Computed values

According to HSE06-D3(BJ)//r2SCAN+rVV10, the reaction PH2* → PH* + H* (decomposition of an adsorbed fragment; the group's H moves to a surface Si atom that is three or more bonds from its site, and its P atom bonds to a surface Si atom that is bonded to its site) at two neighbouring rebonded atoms at a step's foot (Si-PH2 and Si-H) on 2×1-reconstructed Si(001) with rebonded SB steps and no spectator adsorbates (4.73 nm² surface cell) (remark: r2SCAN+rVV10 missed its lab check on barriers; a bare dimer is flat rather than buckled in some state; a spin crossing wasn't calculated; the steps were kept buckled, though a level form with spins is lower in some methods) has a forward activation energy of 1.33 eV and an activation energy of the reverse reaction of 1.98 eV.
According to RPBE//r2SCAN+rVV10, the reaction InMe3 → InMe2* + Me* (dissociative adsorption) on bare monoclinic ZrO₂(-111) (1.33 nm² supercell) (remark: r2SCAN+rVV10 missed its lab check on barriers; the saddle may be that of another motion) has an activation energy from the adsorbed state of 0.20 eV, a transition-state energy relative to the separated reactants of 0.20 eV and an activation barrier for the reverse reaction of 0.03 eV.
At the rev-vdW-DF2//r2SCAN+rVV10 level, the reaction O-H* + O-La(OH)2* → (O)2La(OH)* + H2O (condensation; following O-H* + LaCp3 → O-La(C5H5)2* + CpH and then O-La(C5H5)2* + H2O → O-La(C5H5)(OH)* + CpH and then O-La(C5H5)(OH)* + H2O → O-La(OH)2* + CpH; the grafted La is bonded to two O and three OH of the surface) on amorphous SiO₂ with a surface OH density of 4.1 nm⁻² (1.45 nm² supercell) (remark: not checked against measurements; one patch of a glass that a learned potential made; other bonds change too) shows an activation barrier from the start of the path of 0.03 eV, an E(TS) − E(adsorbed products) of 0.21 eV and an overall barrier height including desorption, max(E_j − E_i) over all states i and later states j of 0.87 eV.
According to HSE06-D3(BJ)//r2SCAN+rVV10, the reaction O-H* + ZnMe2 → O-ZnMe* + CH4 (first ligand exchange) on amorphous InGaZnO₄ with a surface OH density of 6.9 nm⁻² (1.16 nm² supercell) (remark: r2SCAN+rVV10 missed its lab check on barriers; one patch of a glass that a learned potential made) has an activation energy from the adsorbed state of 0.64 eV, a transition-state energy relative to the separated reactants of -0.34 eV, an E(TS) − E(adsorbed products) of 1.15 eV and an overall barrier height including desorption, max(E_j − E_i) over all states i and later states j of 0.64 eV.
According to HSE06-D3(BJ)//r2SCAN+rVV10 with a ωB97M-V cluster correction, the etch step (*N)2(*NH)Sn(NH2) + HF(g) + H2O(g) → (*N)2(*NH)SnF + H2O(g) + NH3(g) (HF replacing NH2, with H2O as the proton's relay; Sn in place of the reacting Si atom) on β-Si₃N₄(0001) with NH₂ and NH coverages of 6.0 and 6.0 nm⁻² (1.50 nm² surface cell) (remark: r2SCAN+rVV10 missed its lab check on barriers; a proton is already shared or passed in the adsorbed state) has an activation energy from the adsorbed state of 0.46 eV.
According to r2SCAN+rVV10, the etch step (*Ge)GeBr3 + HF(g) + H2O(g) → *GeH + GeBr3F(g) + H2O(g) (HF breaking the last Ge-Ge back bond, with H2O as the proton's relay) on H-Ge(111) surface with each top Ge atom singly terminated (1.25 nm² surface cell) (remark: this method missed its lab check on barriers; a lower path may exist) has an activation energy from the adsorbed state of 2.51 eV, a transition-state energy relative to the separated reactants of 1.62 eV and an E(TS) − E(adsorbed products) of 1.65 eV.
At the r2SCAN+rVV10 level, the reaction GeH4(g) → GeH3* + H* (dissociative adsorption) at two neighbouring atoms of a step's edge (bare C and bare C) on H-covered 4H-SiC(0001) with bilayer steps, apart from the reacting sites (2.62 nm² surface cell) (remark: this method missed its lab check on barriers; a spin crossing wasn't calculated; its electronic state is in doubt; the saddle covers only part of the step) shows an activation energy from the adsorbed state of 0.12 eV, a transition-state energy relative to the separated reactants of -0.09 eV, an activation energy of the reverse reaction of 3.50 eV and an overall activation energy, largest rise from any state to a later one of 0.12 eV.
According to HSE06-D3(BJ)//r2SCAN+rVV10, the ligand transfer O* + COF2 → O-COF* + F*, which hands F to a top Ti atom (originally bonded to 5 O) on uncovered (110) surface of TiO₂ in the rutile structure (1.15 nm² surface cell) (remark: not checked against measurements; sensitive to the slab's thickness) has an activation energy from the adsorbed state of 1.00 eV, a transition-state energy relative to the separated reactants of -0.22 eV and an activation energy of the reverse reaction of 2.15 eV.